Simulation summary

With r2SCAN, we obtain for C on Al's site next to a vacancy of O in alpha-Al2O3 (R-3c) (net spin 1 μB at charge +2 and 0 μB at charge +1) (remark: one charge is never the lowest (negative U); a lower electronic state was found; such values missed their lab check) a relaxation energy (charge +2, from the geometry of charge +1) of 2.04 eV and a relaxation energy (charge +1, from the geometry of charge +2) of 3.22 eV.
With r²SCAN+rVV10, we obtain for the removal of one surface atom as CH4(g) on 4H-SiC(0001) surface with every top Si atom bearing one H, once 12.2 H/nm² have been adsorbed (simulation cell with a 0.98 nm² cross-section parallel to the surface) (remark: not checked against measurements; a rebuilt layer, which a real surface needn't reach; an upper bound; on the hexagonally stacked one of this polytype's two terraces) a removal energy (at the easiest site found, with any ligands taken from the surface) of 1.82 eV.
Calculations on AsH3 on clean GaN(10-10) (molecularly adsorbed at 1.01 per nm²) with rev-vdW-DF2//r²SCAN+rVV10 (remark: not checked against measurements) yield an adsorption energy (negative if bound) of -0.74 eV.
Calculations on the reaction AlH2(iPr-amd)* → AlH(iPr-amd)* + H* on Al-terminated NiAl(100) (iPr-amd: N,N'-diisopropylacetamidinate) with rev-vdW-DF2 (remark: the barrier may be far too high, as the path may not begin at the reactant's lowest pose) yield a Al-H distance in the transition state (breaking bond) of 2.00 Å, a magnitude of the transition state's imaginary frequency (rigid slab) of 568 cm-1, a net Bader charge on the adsorbate in the transition state of -2.23 e and a zero-point correction to the forward barrier of -0.07 eV.
With LDA, we obtain for perovskite-type SrTiO3 in which carbon replaces 1 of the titanium atoms in 8 formula units (zero-stress equilibrium, P1 structure, pseudocubic a ≤ b ≤ c) (remark: the same calculation in r2SCAN+rVV10 missed its lab check; the cell is polar, so this may be a frozen ferroelectric's response; omits the quantum motion that keeps real SrTiO3 non-polar) a soft-mode frequency along a of 100 cm-1 and a soft-mode share of the ionic permittivity along a of 0.10.
Calculations on an O atom (bonded to 1 In and 2 Ga; 3.02 Å from the defect) at interstitial H (charge +1; as a hydroxyl; nearest metals Zn at 2.5 Å, Ga at 2.6 Å, In at 2.6 Å, In at 2.7 Å and In at 2.7 Å) in amorphous InGaZnO_x (In/Ga/Zn molar ratio 2/3/1) with r2SCAN (remark: not checked against measurements; a learned potential made the glass; without the cell's charged background, about 0.2 eV higher per unit of positive charge; with the core hole its sign may differ) yield an initial-state O 1s binding-energy shift (relative to its element's mean in the defect-free film) of -0.11 eV and an initial-state O 1s binding-energy shift (relative to the same atom without the defect) of 0.03 eV.
Calculations on an O atom (bonded to 1 In and 3 Zn; 3.49 Å from the defect) at an O vacancy holding one H (charge -1; as H on metal; the missing O was bonded to 1 In and 3 Zn; nearest metals Zn at 1.5 Å, Zn at 1.9 Å, In at 2.2 Å, Zn at 2.7 Å and Zn at 2.9 Å) in amorphous In-Zn oxide (In:Zn = 1:3) with LAK on r²SCAN geometries (remark: such values missed their lab check; a learned potential made the glass; it may ionize in a larger cell; metals trap two of the electrons, and in HSE06 such forms are almost never as stable as charge +1) yield a quadrupole coupling C_Q of ¹⁷O of 1.08 MHz.
With LDA + Landauer transport, we obtain for the fcc Ir Σ9 (221)[1-10] symmetrical tilt grain boundary containing Co (substitutional (Ir replaced), solute loading 4.51 atoms per nm²) (remark: the same calculation in r2SCAN missed its lab check on pure metals' clean boundaries; the functionals differ widely on the added resistance; what a magnetic solute adds depends strongly on the functional; may not be converged) a specific resistance of one spin channel alone (spin up) of 1.55 fΩ m² and a specific resistance of one spin channel alone (spin down) of 1.32 fΩ m².
Calculations on Li replacing Al complexed with C replacing N in AlN (charge 0, spin 1/2, about Cs symmetry, nucleus: Al with 3 N at 1.87 to 1.89 Å and 1 C at 2.21 Å, 2.21 Å from the atom with the most spin, mean of 2 alike) with HSE06 (remark: this charge is never the stable one; the isotropic part lacks core polarization) yield a principal ²⁷Al hyperfine value (smallest in size) of 13.6 MHz, a principal ²⁷Al hyperfine value (middle in size) of 14.5 MHz and a principal ²⁷Al hyperfine value (largest in size) of 42.2 MHz.
Calculations on Si3Ge:Bi (P-4m2, [Bi] = 3.8×10²⁰ cm⁻³, 3.12% of Ge sites) (chemically ordered alloy, periodic neutral impurities, r2SCAN lattice of the undoped host, spin-orbit coupling neglected) with LAK on r²SCAN geometries (remark: the same calculation in HSE06 missed its lab check) yield an optical effective mass (undoped host with as many electrons in rigid bands) of 0.440 m_e and a unscreened plasma energy (undoped host with as many electrons in rigid bands) of 1.09 eV.
With HSE06, we obtain for Ag on Sn's site in rutile SnO2 (P42/mnm) (net spin 0 μB at charge +1 and 1 μB at charge 0) (remark: the carrier changes its orbital on the way; such barriers missed their lab check, and real ones can be far lower) a Marcus capture barrier (electron capture at charge +1) of 0.37 eV, a classical capture barrier from the configuration-coordinate curves (hole capture at charge 0) of 0.00 eV and a Marcus capture barrier (hole capture at charge 0) of 0.00 eV.
Calculations on interstitial C complexed with interstitial C in cubic diamond (C) (charge -1, C1 symmetry, local vibrational mode: the 9th highest of 9 found about its light atoms, mostly of atoms other than the defect's C and C) with r2SCAN yield a harmonic wavenumber of 1374 cm-1 and a harmonic wavenumber (¹³C in place of ¹²C at both of the defect's C) of 1372 cm-1.